Computed values

Q: What does GGA-PBEsol give for β1-NiZn in P4/mmm?
A: The phonon-limited resistivity along the most conductive direction at 300 K is 2.43 μΩ cm, the resistivity anisotropy ρ_max/ρ_min is 2.00, the phonon-limited electrical resistivity at 77 K from the Ziman formula is 0.56 μΩ cm, the temperature coefficient of the phonon-limited resistivity at 300 K is 0.36 % per K, the Drude relaxation time at 300 K is 32.7 fs and the plasma frequency (PBEsol) is 6.41 eV.

Task: estimate the r2SCAN+rVV10 result for orthorhombic AgTlSe in #62 (remark: without LO-TO splitting).
Answer: top zone-centre optical mode 162 cm-1

Q: What does G₀W₀@r2SCAN (with r2SCAN's spin-orbit coupling added) give for Tl2I3Br in P4/mmm?
A: The calculated spin-orbit-corrected G0W0 minimum direct gap is 2.39 eV and the calculated offset of the smallest direct gap above the band gap in G0W0 with SOC is 0.00 eV.

Task: estimate the r²SCAN result for hexagonal GaV₃Ta₂ in #194.
Answer: current spin polarisation (positive for majority spin) 0.0 %, smallest principal value of the plasma frequency tensor 3.37 eV, maximum directional plasma frequency ωp,max 3.63 eV, electron mean free path–resistivity product λρ_0 11.3 10⁻¹⁶ Ω m², ρλ along the best axis 10.6 10⁻¹⁶ Ω m² and ρ0λ along the worst transport axis 11.7 10⁻¹⁶ Ω m²

Task: estimate the HSE result for orthorhombic InCaNaSb₂ in #36.
Answer: total magnetic moment per atom 0.00 μB per atom

Task: estimate the a learned potential, on a structure that the potential relaxed and DFT didn't result for Pb3CO5 in Pnma.
Answer: mean atomic volume of the structure optimised with a machine-learned potential and not with DFT 15.90 Å³/atom, MLIP formation energy (MLIP-relaxed structure, no DFT relaxation) -1.315 eV/atom and ML-potential decomposition energy (negative if stable, structure relaxed by the potential and not by DFT) 21 meV per atom

Q: What does HSE06, of the electrons alone, at long wavelengths give for KSc2F7 in Cmmm?
A: The Δn is 0.027 and the index of refraction is 1.474.

Q: What does HSE give for cubic BeLiSb in #216?
A: The electronic contribution to the dielectric constant is 11.19, the min. optical phonon freq. (Γ point) is 295 cm-1 and the maximum phonon frequency ω_max at Γ (with NAC) is 469 cm-1.

Q: What does r²SCAN give for monoclinic Ni₃PS₄ in #5?
A: The maximum local magnetic moment is 0.69 μB, the μ_0M_s is 0.00 T, the spin polarization ratio at the Fermi energy (absolute value) is 0.0 % and the energy gain of the FM state over the most stable alternative spin configuration is -15 meV per magnetic atom.

Q: What does r2SCAN+rVV10 give for PrBi in Fm-3m?
A: The V/N is 34.7 Å³/atom.

Q: What does r2SCAN, of the electrons alone give for LiSrP in Pnma?
A: The Δn is 0.042 and the index of refraction is 2.660.

Q: What does r²SCAN give for tetragonal ZrMgN₂ in #141?
A: The total magnetic moment per atom is 0.00 μB per atom.

Task: estimate the r²SCAN result for rhombohedral ordered K₀.₅Na₀.₅OCN in #160.
Answer: V/N 16.6 Å³/atom

Q: What does r²SCAN give for tetragonal trisodium vanadate (Na₃VO₄) in #114?
A: The static dielectric constant is 7.7.

Q: What does HSE06+D3 give for CdIn2Se4 in R-3m?
A: The V/N is 26.8 Å³/atom.

Q: What does r²SCAN give for cubic Al₃Sc₅O₁₂ in #230?
A: The formation energy per atom is -3.57 eV/atom.

Q: What does DD-r2SCANH with spin-orbit coupling give for monoclinic lead(II) hydroxide (Pb(OH)₂) in #15?
A: The excess of the smallest direct bandgap over the fundamental bandgap at the DD-r2SCANH level is 0.00 eV.

Task: estimate the r²SCAN result for monoclinic In₂O₅C in #8.
Answer: formation energy per atom -1.62 eV/atom

Q: What does r²SCAN give for HfTi3CN3 in Pm-3m?
A: The formation energy per atom is -1.71 eV/atom.

Q: What does GGA-PBEsol give for orthorhombic AuBa in #63?
A: The electrical resistivity of a square nanowire 8 nm wide at 300 K is 25.1 μΩ cm.

Q: What does r2SCAN+rVV10 with independent particles and HSE06's gap, at 589 nm give for hexagonal gallium monoxide (GaO) in #194?
A: The double refraction at 589 nm (if that is longer than the direct-gap wavelength) is 0.134 and the real part of the refractive index at 589 nm (provided the direct gap exceeds the photon energy) is 2.32.

Task: estimate the r²SCAN result for hexagonal SnCdBa in #189.
Answer: mass density 6.27 g/cm³, formation energy with respect to competing phases 92 meV per atom, cohesive energy 2.70 eV/atom and total DOS at the Fermi energy 0.14 per eV per atom

Q: What does an independent-particle absorption spectrum (r2SCAN, shifted to HSE06's gap) give for cubic Sr₄NaB₃N₆ in #229 (gap: HSE06, wavelength: 589, thickness: 500)?
A: The calculated absorption onset relative to the band gap is 1.38 eV, the difference in optical absorption threshold between polarizations is 0.00 eV, the α at λ = 589 nm is 0.00 per μm, the maximum theoretical power conversion efficiency (PCE) of a solar absorber layer 500 nm thick is 0.0 %, the real part of the complex refractive index at 589 nm is 2.01 and the birefringence Δn at 589 nm is 0.000.

Q: What does HSE give for orthorhombic La₂NIBr₂ in #46?
A: The calculated smallest direct gap is 3.98 eV.

Q: What does HSE give for hexagonal BiSrRb in #194?
A: The calculated smallest direct gap is 0.38 eV.

Q: What does r²SCAN give for rhombohedral Bi₂CdPd₅Mg₂ in #160?
A: The total magnetic moment per atom is 0.00 μB per atom.

Q: What does a calculation of effective masses (r2SCAN on HSE06+D3's structure, without spin-orbit coupling) give for monoclinic ZrHg₃Se₂Cl₆ in #14?
A: The ⟨mh*⟩ is 2.67 m0, the conduction-band density of states effective mass is 1.81 m0, the effective electron mass mn* in the direction of lowest mass is 0.95 m0, the electron effective mass in the heaviest direction is 1.65 m0, the energy of the next band above the CBM at the same k-point, relative to the CBM is 0.00 eV and the valence-band DOS effective mass is 3.94 m0.

Task: estimate the r2SCAN, with polar phonons by Feynman's polaron result for AgZnF3 in Pm-3m.
Answer: phonon-renormalised electron mass (Fröhlich polaron) 1.616 m0

Task: estimate the r²SCAN result for CsLi2Sb in Pmmn.
Answer: total magnetic moment per atom 0.00 μB per atom

Q: What does r2SCAN with independent particles and G0W0's gap, where absorption reaches 1 per μm give for Sn2TeSe in P21/m (gap: G0W0, wavelength: 1064, thickness: 500)?
A: The absorption onset (α = 1 μm⁻¹) is 0.59 eV.

Q: What does r2SCAN+rVV10 give for monoclinic Nb₂Hg₃O₂F₈ in #8?
A: The mass density is 6.36 g/cm³, the formation energy with respect to competing phases is 59 meV per atom and the cohesive energy is 4.41 eV/atom.

Q: What does evGW0 give for monoclinic ScYCl₃ in #12?
A: The calculated band gap Eg is 1.30 eV.